monoclinic HfO2 (space group P21/c), La on Hf's site next to interstitial Cu, charge +2 by r²SCAN (remark: such values missed their lab check) -> O 1s binding energy shift relative to defect-free bulk in the initial-state approximation (single atom 5.4 Å from the defect centre) 0.62 eV
reaction Ru(PhEt)(chd)(g) + 28 H2O(g) → Ru(s) + 14 CO2(g) + 37 H2(g), PhEt: ethylbenzene, chd: 1,3-cyclohexadiene by ωB97M-V with measured sublimation enthalpies (remark: this method missed its lab check) -> ΔH_298K for the reaction 11.47 eV
HfZrO4 (hafnium zirconate) (space group Pc), H–H complex (H(i)–H(i)), polar orthorhombic phase, Hf and Zr in alternate (001) planes, charge -2, C1 symmetry, local vibrational mode: the highest of 6 by r²SCAN -> change in harmonic vibrational wavenumber upon substituting deuterium for both hydrogen atoms in the defect -477.5 cm^-1, harmonic isotopic frequency ratio ω_H/ω_D (D substituted at both H sites of the defect) 1.400
clean (10-10) surface of GaN, surface Ga atom (bonded to 4 N, and to Al of the adsorbate; 1.1 Å below the adsorbate-free surface's top heavy atom) beside reacted AlEt3 (split into C2H5Al (on Ga and N) and 2 × C2H5 (on Ga)), surface coverage 1.01 nm⁻² by HSE06 ΔSCF on r2SCAN+rVV10 geometries (remark: its lab check passed, but had no case like this; other products may be lower) -> Ga 2p3/2 binding energy shift relative to the substrate peak 0.21 eV
a-Ga2O3, Ga atom (with a share of the trapped electrons; neighbours O at 1.90, 1.96 and 1.97 Å; nearest metal Ga at 2.73 Å; 1.25 Å from the defect) at an O vacancy (charge 0; the missing O was bonded to 4 Ga; nearest metals Ga at 1.2 Å, Ga at 1.7 Å, Ga at 2.2 Å, Ga at 2.5 Å and Ga at 3.5 Å) by r²SCAN (remark: a learned potential made the glass) -> gain ΔN_s in sphere-integrated s-state occupation, referenced to the same atom in the defect-free system 0.17
bare Al(111), surface Al atom (bonded to 9 Al, and to C of the adsorbate; 0.1 Å above the adsorbate-free surface's top heavy atom) beside reacted hexafluorobutadiene (split into 2 × F (on Al) and C4F4 (on Al)), coverage 0.91 per nm² by r2SCAN+rVV10 (remark: other products may be lower) -> shortest Al-Al bond distance 2.75 angstrom, largest bonded Al–Al distance 2.99 angstrom, interatomic distance of the Al-C bond (substrate to adsorbate) 1.99 angstrom
a shorted capacitor of wurtzite Al0.67Sc0.33N (0001) between Ti-ended TiN(111) electrodes, 8 cation planes thick, ordered alloy with zigzag chains of the rarer cation, rock-salt TiN strained to fit the film, single domain, with Y in place of all the outermost cations at its top interface by RPBE on r2SCAN+rVV10 geometries (remark: not checked against measurements; the electrode is strained by up to 5.6%; an interface reacted; carriers spilled into the film in r2SCAN+rVV10, so barriers and fields reflect a pinned band edge, not the interface; such voltages were far off in lab checks, mostly with the wrong sign) -> built-in voltage (Φ_Bn,top − Φ_Bn,bottom)/q at D = 0 -0.99 V
non-crystalline In-Zn oxide of metal composition In:Zn = 5:1, In atom (bonded to 6 O at 2.11 to 2.44 Å), quenched structure 4, no defects by HSE06 on r2SCAN geometries (remark: such values missed their lab check, which had only other elements; a learned potential made the glass) -> ¹¹⁵In NMR quadrupolar coupling parameter C_Q 171 MHz